[r2SCAN+rVV10] non-crystalline ZrAlOx (Zr:Al = 52:48) (remark: a learned potential made the glass): mass density (ρ) = 4.575 g cm⁻³, modulus of elasticity in tension = 148 GPa, mean number of nearest neighbours around a cation = 5.67, average bond length d_avg = 2.009 Å, formation energy E_f = -3.46 eV atom⁻¹
[r²SCAN] a-Fe–Si–B (68 at.% Fe, 16 at.% Si and 16 at.% B) (remark: a learned potential made the glass): mass density (ρ) = 6.823 g cm⁻³, average coordination number = 12.0, average bond length d_avg = 2.477 Å, formation energy E_f = -0.0638 eV atom⁻¹
[r2SCAN+rVV10] non-crystalline Sb–Te–Se–S (19 at.% Sb, 28 at.% Te, 22 at.% Se and 31 at.% S) (remark: a learned potential made the glass): mass density (ρ) = 4.690 g cm⁻³, modulus of elasticity in tension = 19.5 GPa, average bond length d_avg = 2.554 Å, formation energy E_f = -0.0296 eV atom⁻¹
[r2SCAN+rVV10] non-crystalline Hf-doped ZrO2 (15 cation % Hf) (remark: a learned potential made the glass): mass density (ρ) = 6.076 g cm⁻³, modulus of elasticity in tension = 148 GPa, mean number of nearest neighbours around a cation = 6.54, average bond length d_avg = 2.126 Å, formation energy E_f = -3.68 eV atom⁻¹
[r2SCAN+rVV10] non-crystalline Hf-La-O-N (cation ratio Hf:La = 58:42, N/(N+O) = 0.1) (remark: a learned potential made the glass): mass density (ρ) = 7.980 g cm⁻³, modulus of elasticity in tension = 109 GPa, mean number of nearest neighbours around a cation = 6.35, average bond length d_avg = 2.287 Å, formation energy E_f = -3.52 eV atom⁻¹
[r2SCAN+rVV10] non-crystalline AlSrOx (Al:Sr = 83:17) (remark: a learned potential made the glass): mass density (ρ) = 3.328 g cm⁻³, modulus of elasticity in tension = 117 GPa, mean number of nearest neighbours around a cation = 4.76, average bond length d_avg = 1.993 Å, formation energy E_f = -3.25 eV atom⁻¹
[r2SCAN+rVV10] non-crystalline HfAlSiOx (Hf:Al:Si = 56:30:14) (remark: a learned potential made the glass): mass density (ρ) = 6.889 g cm⁻³, modulus of elasticity in tension = 138 GPa, mean number of nearest neighbours around a cation = 5.57, average bond length d_avg = 1.985 Å, formation energy E_f = -3.46 eV atom⁻¹
[r2SCAN+rVV10] non-crystalline zinc tin indium oxide (Zn0.58Sn0.26In0.16O1.34) (remark: a learned potential made the glass): mass density (ρ) = 6.123 g cm⁻³, modulus of elasticity in tension = 105 GPa, mean number of nearest neighbours around a cation = 4.87, average bond length d_avg = 2.047 Å, formation energy E_f = -1.66 eV atom⁻¹
[r2SCAN+rVV10] non-crystalline HfAlLaOx (Hf:Al:La = 45:29:26) (remark: a learned potential made the glass): mass density (ρ) = 7.017 g cm⁻³, modulus of elasticity in tension = 116 GPa, mean number of nearest neighbours around a cation = 6.04, average bond length d_avg = 2.166 Å, formation energy E_f = -3.61 eV atom⁻¹
[r2SCAN+rVV10] non-crystalline HfLaOx (Hf:La = 56:44) (remark: a learned potential made the glass): mass density (ρ) = 7.923 g cm⁻³, modulus of elasticity in tension = 105 GPa, mean number of nearest neighbours around a cation = 6.58, average bond length d_avg = 2.294 Å, formation energy E_f = -3.76 eV atom⁻¹
[r2SCAN+rVV10] non-crystalline Ge–As–S (14 at.% Ge, 26 at.% As and 60 at.% S) (remark: a learned potential made the glass): mass density (ρ) = 2.972 g cm⁻³, modulus of elasticity in tension = 14.4 GPa, average coordination number = 2.54, average bond length d_avg = 2.271 Å, formation energy E_f = -0.161 eV atom⁻¹
[r2SCAN+rVV10] amorphous In49Sn40Ga11 oxide (remark: a learned potential made the glass): mass density (ρ) = 6.673 g cm⁻³, modulus of elasticity in tension = 122 GPa, mean number of nearest neighbours around a cation = 5.70, average bond length d_avg = 2.106 Å, formation energy E_f = -1.80 eV atom⁻¹
[r²SCAN] a-Fe–Ga–P (68 at.% Fe, 15 at.% Ga and 17 at.% P) (remark: a learned potential made the glass): mass density (ρ) = 7.228 g cm⁻³, average coordination number = 11.9, average bond length d_avg = 2.580 Å, formation energy E_f = -0.0992 eV atom⁻¹
[r2SCAN+rVV10] non-crystalline Ge–Sb–Te–Se (44 at.% Ge, 6 at.% Sb, 29 at.% Te and 21 at.% Se) (remark: a learned potential made the glass): mass density (ρ) = 5.226 g cm⁻³, modulus of elasticity in tension = 28.6 GPa, average coordination number = 2.94, average bond length d_avg = 2.616 Å, formation energy E_f = -0.0143 eV atom⁻¹
[r2SCAN+rVV10] non-crystalline SnGeInGaOx (Sn:Ge:In:Ga = 31:28:22:19) (remark: a learned potential made the glass): mass density (ρ) = 5.770 g cm⁻³, modulus of elasticity in tension = 99.4 GPa, mean number of nearest neighbours around a cation = 5.19, average bond length d_avg = 1.992 Å, formation energy E_f = -1.78 eV atom⁻¹
[a learned potential] amorphous As24Ga6Te70: mass density (ρ) = 5.487 g cm⁻³, number density of atoms = 29.64 atoms/nm³, average coordination number = 2.571
[r2SCAN+rVV10] non-crystalline ZrHfMgOx (Zr:Hf:Mg = 54:23:23) (remark: a learned potential made the glass): mass density (ρ) = 6.083 g cm⁻³, modulus of elasticity in tension = 137 GPa, mean number of nearest neighbours around a cation = 6.15, average bond length d_avg = 2.105 Å, formation energy E_f = -3.55 eV atom⁻¹
[r2SCAN+rVV10] amorphous Ge70Ta15Zn15 oxide (remark: a learned potential made the glass): mass density (ρ) = 4.603 g cm⁻³, modulus of elasticity in tension = 58.0 GPa, mean number of nearest neighbours around a cation = 4.40, average bond length d_avg = 1.829 Å, formation energy E_f = -1.92 eV atom⁻¹
[r2SCAN+rVV10] amorphous Ge29Sb22Te49 (remark: a learned potential made the glass): mass density (ρ) = 5.665 g cm⁻³, modulus of elasticity in tension = 26.6 GPa, average coordination number = 2.87, average bond length d_avg = 2.769 Å, formation energy E_f = 0.0532 eV atom⁻¹
[r2SCAN+rVV10] non-crystalline TaZnOx (Ta:Zn = 93:7) (remark: a learned potential made the glass): mass density (ρ) = 7.553 g cm⁻³, modulus of elasticity in tension = 93.8 GPa, mean number of nearest neighbours around a cation = 5.68, average bond length d_avg = 1.969 Å, formation energy E_f = -2.96 eV atom⁻¹
[r2SCAN+rVV10] non-crystalline Al-Hf-O-N (cation ratio Al:Hf = 73:27, N/(N+O) = 0.17) (remark: a learned potential made the glass): mass density (ρ) = 5.285 g cm⁻³, modulus of elasticity in tension = 164 GPa, mean number of nearest neighbours around a cation = 4.83, average bond length d_avg = 1.915 Å, formation energy E_f = -3.00 eV atom⁻¹
[r2SCAN+rVV10] amorphous Hf55Zr33Si12 oxynitride with 20% N (remark: a learned potential made the glass): mass density (ρ) = 7.514 g cm⁻³, modulus of elasticity in tension = 140 GPa, mean number of nearest neighbours around a cation = 5.89, average bond length d_avg = 2.092 Å, formation energy E_f = -3.17 eV atom⁻¹
[r²SCAN] a-Ti–Ta–Si (50 at.% Ti, 17 at.% Ta and 33 at.% Si) (remark: a learned potential made the glass): mass density (ρ) = 6.632 g cm⁻³, average coordination number = 12.0, average bond length d_avg = 2.842 Å, formation energy E_f = -0.420 eV atom⁻¹
[r2SCAN+rVV10] amorphous Al63Hf27Y10 oxide (remark: a learned potential made the glass): mass density (ρ) = 5.431 g cm⁻³, modulus of elasticity in tension = 143 GPa, mean number of nearest neighbours around a cation = 5.26, average bond length d_avg = 1.966 Å, formation energy E_f = -3.43 eV atom⁻¹